Computed values

Task: estimate the r²SCAN result for a Ga atom (bonded to 5 O; to 4 O without the defect; 2.74 Å from the defect) at interstitial H (charge -1; as a hydroxyl; nearest metals Zn at 2.6 Å, In at 2.7 Å, Ga at 2.7 Å, Zn at 2.8 Å and Ga at 2.9 Å) in low-density a-InGaZnO₄ (ρ = 4.75 g/cm³) (remark: not checked against measurements; a learned potential made the glass; metals trap two of the electrons, and in HSE06 such forms are almost never as stable as charge +1; includes a lasting rearrangement of the glass; without the cell's charged background, about 0.2 eV higher per unit of positive charge; with the core hole its sign may differ).
Answer: initial-state Ga 1s binding-energy shift (relative to its element's mean in the defect-free film) 0.01 eV and initial-state Ga 1s binding-energy shift (relative to the same atom without the defect) -0.25 eV

Task: estimate the r²SCAN result for a Ga atom (bonded to 4 O and 1 H; to 6 O without the defect; 1.90 Å from the defect) at an O vacancy holding one H (charge -1; as H on metal; the missing O was bonded to 4 Ga; nearest metals Ga at 1.2 Å, Ga at 1.5 Å, Ga at 3.2 Å, Ga at 3.4 Å and Ga at 3.4 Å) in glassy Ga₂O₃ (remark: not checked against measurements; a learned potential made the glass; metals trap two of the electrons, and in HSE06 such forms are almost never as stable as charge +1; without the cell's charged background, about 0.2 eV higher per unit of positive charge; with the core hole its sign may differ).
Answer: initial-state Ga 1s binding-energy shift (relative to its element's mean in the defect-free film) 0.31 eV and initial-state Ga 1s binding-energy shift (relative to the same atom without the defect) 0.28 eV

Task: estimate the r²SCAN result for a Ga atom (bonded to 4 O; 3.39 Å from the defect) at interstitial H (charge +1; as a hydroxyl; nearest metals Ga at 2.3 Å, Ga at 2.4 Å, Ga at 2.5 Å, Ga at 2.8 Å and Ga at 3.4 Å) in amorphous In-Ga oxide (In:Ga = 1:5) (remark: not checked against measurements; a learned potential made the glass; includes a lasting rearrangement of the glass; without the cell's charged background, about 0.2 eV higher per unit of positive charge; with the core hole its sign may differ).
Answer: initial-state Ga 1s binding-energy shift (relative to its element's mean in the defect-free film) -0.25 eV and initial-state Ga 1s binding-energy shift (relative to the same atom without the defect) 0.01 eV

Task: estimate the r²SCAN result for a Ga atom (bonded to 6 O; 3.68 Å from the defect) at interstitial H (charge -1; as a hydroxyl; nearest metals In at 2.4 Å, In at 2.5 Å, Ga at 2.8 Å, In at 2.9 Å and In at 3.0 Å) in amorphous In-Ga oxide (In:Ga = 1:1) (remark: not checked against measurements; a learned potential made the glass; it may ionize in a larger cell; metals trap two of the electrons, and in HSE06 such forms are almost never as stable as charge +1; includes a lasting rearrangement of the glass; without the cell's charged background, about 0.2 eV higher per unit of positive charge; with the core hole its sign may differ).
Answer: initial-state Ga 1s binding-energy shift (relative to its element's mean in the defect-free film) -0.10 eV and initial-state Ga 1s binding-energy shift (relative to the same atom without the defect) -0.24 eV

Q: What does r²SCAN give for a Ga atom (bonded to 5 O; 2.55 Å from the defect) at an O vacancy holding two H (charge +2; as one H on metal and a hydroxyl; the missing O was bonded to 3 Ga; nearest metals Ga at 1.8 Å, Ga at 2.4 Å, Ga at 2.8 Å, Ga at 2.9 Å and Ga at 3.1 Å) in amorphous In-Ga-Zn-O (In:Ga:Zn = 1:4:1) (remark: not checked against measurements; a learned potential made the glass; without the cell's charged background, about 0.2 eV higher per unit of positive charge; with the core hole its sign may differ)?
A: The initial-state Ga 1s binding-energy shift (relative to its element's mean in the defect-free film) is 0.23 eV and the initial-state Ga 1s binding-energy shift (relative to the same atom without the defect) is 0.07 eV.

Task: estimate the r²SCAN result for a Ga atom (neighbours O at 1.89, 1.96, 1.96 and 1.99 Å; H at 1.62 Å; nearest metal In at 3.21 Å; 1.62 Å from the defect) at an O vacancy holding two H (charge 0; as two H on metals; the missing O was bonded to 3 In and 1 Ga; nearest metals In at 2.2 Å, In at 2.2 Å, In at 2.2 Å, Ga at 2.3 Å and In at 3.1 Å) in amorphous In-Ga-Zn-O (In:Ga:Zn = 4:1:1) (remark: not checked against measurements; a learned potential made the glass; with the core hole its sign may differ).
Answer: initial-state Ga 1s binding-energy shift (relative to its element's mean in the defect-free film) -0.09 eV and initial-state Ga 1s binding-energy shift (relative to the same atom without the defect) -0.36 eV